PBEsol run on Al2GeSe (space group I-42d) finished: m_h* (harmonic average over directions) = 0.522 m0, arithmetic mean of the Voigt and Reuss shear moduli = 30.83 GPa, VRH-averaged elastic modulus E = 78.99 GPa, single-crystal elastic constant C11 = 85.71 GPa, single-crystal elastic constant C12 = 48.73 GPa
r2SCAN run on BiBr3Cl3Li2Rb (space group P1) (remark: doubtful) finished: m_h* (harmonic average over directions) = 2.952 m0
r²SCAN+rVV10+SOC run on PbSc2S4 (space group R-3m) finished: m_h* (harmonic average over directions) = 0.975 m0
LDA run on Ag2LiRhH6 (space group P-3m1) finished: m_h* (harmonic average over directions) = 0.454 m0, arithmetic mean of the Voigt and Reuss shear moduli = 6.94 GPa, VRH-averaged elastic modulus E = 19.80 GPa, single-crystal elastic constant C11 = 87.88 GPa, single-crystal elastic constant C12 = 82.47 GPa, single-crystal elastic constant C13 = 11.57 GPa
optPBE-vdW run on RbBaAs (rubidium barium arsenide) (space group P63/mmc) finished: m_h* (harmonic average over directions) = 0.200 m0
r2SCAN run on RbGdIn2I6 (rubidium gadolinium indium iodide) (space group R3) finished: m_h* (harmonic average over directions) = 0.794 m0, arithmetic mean of the Voigt and Reuss shear moduli = 1.83 GPa, VRH-averaged elastic modulus E = 5.19 GPa, single-crystal elastic constant C11 = 14.43 GPa, single-crystal elastic constant C12 = 12.37 GPa, single-crystal elastic constant C13 = 8.85 GPa
r²SCAN+D3(BJ) run on CsK2O4Sb (space group I-4) (remark: doubtful) finished: m_h* (harmonic average over directions) = 2.968 m0
HSE06+D3(BJ) run on CaThI4Br2 (space group C2) (remark: doubtful) finished: m_h* (harmonic average over directions) = 1.137 m0
r²SCAN+rVV10 run on AlGaTe3 (space group P21/m) (remark: doubtful) finished: m_h* (harmonic average over directions) = 0.451 m0
LDA run on GeS2Sr (space group R-3m) finished: m_h* (harmonic average over directions) = 0.405 m0
r²SCAN+D4 run on MgCd4S2Se3 (space group R3m) finished: m_h* (harmonic average over directions) = 0.367 m0
vdW-DF3-opt2 run on MgCdZn2O4 (magnesium cadmium zinc oxide) (space group I-42m) finished: m_h* (harmonic average over directions) = 0.539 m0
r2SCAN run on Tl2Te5 (thallium telluride) (space group I4/m) finished: m_h* (harmonic average over directions) = 0.302 m0
GLLB-SC run on BaClH3Sr (space group C2/m) (remark: doubtful) finished: m_h* (harmonic average over directions) = 0.558 m0
r2SCAN run on LuInW2O8 (lutetium indium tungsten oxide) (space group P-3m1) (remark: doubtful) finished: m_h* (harmonic average over directions) = 2.015 m0
r2SCAN run on BiYF6 (bismuth yttrium fluoride) (space group Fm-3m) finished: m_h* (harmonic average over directions) = 0.806 m0
v2-sregTM run on SeTeZn2 (space group P3m1) finished: m_h* (harmonic average over directions) = 0.274 m0
PBEsol run on In2SnI4 (indium tin iodide) (space group C2/m) finished: m_h* (harmonic average over directions) = 0.619 m0
LAK run on As3Ga5PSb (space group Imm2) finished: m_h* (harmonic average over directions) = 0.165 m0
GAM run on Hf3TeSe5 (space group P31m) finished: m_h* (harmonic average over directions) = 0.255 m0
r²SCAN+SOC run on Cs-Rb-Ca-Bi compound CsRbCa2Bi2 (space group P4mm) finished: m_h* (harmonic average over directions) = 1.040 m0
r²SCAN+rVV10 run on BaCaPtO3 (barium calcium platinum oxide) (space group C2/m) finished: m_h* (harmonic average over directions) = 1.636 m0
PBEsol run on H3KSi (space group P21/m) finished: m_h* (harmonic average over directions) = 1.862 m0, arithmetic mean of the Voigt and Reuss shear moduli = 9.22 GPa, VRH-averaged elastic modulus E = 22.67 GPa, Poisson's ratio (Hill) = 0.230, speed of sound (longitudinal, polycrystalline) = 4.139 km/s
PBEsol run on CaHgF4 (calcium mercury fluoride) (space group P4/nmm), 2/2 SL (remark: doubtful) finished: m_h* (harmonic average over directions) = 3.466 m0
mTASK run on SrCaAgSb (strontium calcium silver antimonide) (space group F-43m) finished: m_h* (harmonic average over directions) = 0.081 m0
mBEEF run on BaSrSn2N4 (barium strontium tin nitride) (space group I-4) finished: m_h* (harmonic average over directions) = 1.306 m0
HSEsol+SOC run on In4BAs3Sb2 (space group Cm) (remark: doubtful: the gap is so narrow that the bands may be inverted) finished: m_h* (harmonic average over directions) = 0.052 m0
WC run on SrCd2F6 (space group P-31m) finished: m_h* (harmonic average over directions) = 3.583 m0, arithmetic mean of the Voigt and Reuss shear moduli = 21.55 GPa, VRH-averaged elastic modulus E = 58.47 GPa, single-crystal elastic constant C11 = 110.9 GPa, single-crystal elastic constant C12 = 70.13 GPa, single-crystal elastic constant C13 = 59.79 GPa
r2SCAN run on Hg2V2O7 (mercury vanadium oxide) (space group C2/m) finished: m_h* (harmonic average over directions) = 1.621 m0
SOGGA run on MgAg2SnS4 (magnesium silver tin sulfide) (space group P-42m) finished: m_h* (harmonic average over directions) = 0.288 m0, arithmetic mean of the Voigt and Reuss shear moduli = 14.80 GPa, VRH-averaged elastic modulus E = 41.17 GPa, single-crystal elastic constant C11 = 73.76 GPa, single-crystal elastic constant C12 = 57.78 GPa
PBEsol run on BBa2HN2 (space group R-3m) finished: m_h* (harmonic average over directions) = 1.095 m0, arithmetic mean of the Voigt and Reuss shear moduli = 9.82 GPa, VRH-averaged elastic modulus E = 26.79 GPa, single-crystal elastic constant C11 = 64.96 GPa, single-crystal elastic constant C12 = 35.83 GPa
N12 run on BiRhF6 (bismuth rhodium fluoride) (space group R-3) finished: m_h* (harmonic average over directions) = 3.124 m0